Computed values

Formula  Symmetry  Case  Theory  Result
LaPt2GePb  Pmm2  -  MS2  density of states within about 0.2 eV of the Fermi energy 0.558 states/eV per atom
CuCdS2  P-4m2  at 6 GPa  DFT-PBE  density of states within about 0.2 eV of the Fermi energy 0.699 states/eV per atom; mean Fermi speed 3.274 10⁵ m/s